DFT results

Calculations on YZrBi (space group I4/mmm) with r²SCAN+rVV10 yield a calculated band gap of 0.0 eV.
Calculations on Ca<sub>2</sub>AgCoF<sub>8</sub> (space group Cmmm) with HSE06 yield a calculated band gap of 0.0 eV.
With r2SCAN, we obtain for Sr3TeO6 (space group P-1) a calculated band gap of 4.1 eV.
With r²SCAN+rVV10, we obtain for CsPbCl<sub>5</sub> (space group Immm) a calculated band gap of 1.4 eV.
With HSE06, we obtain for NaTl2RhCl6 (space group Fm-3m) a calculated band gap of 2.9 eV.
Calculations on MgV3O4F4 (space group Pm) with HSE06 yield a calculated band gap of 1.8 eV.
With HSE06, we obtain for LiSr2GeH (space group P21/m) a calculated band gap of 1.1 eV.
With HSE06, we obtain for RbNaTlSe<sub>2</sub> (space group C2/m) a calculated band gap of 0.0 eV.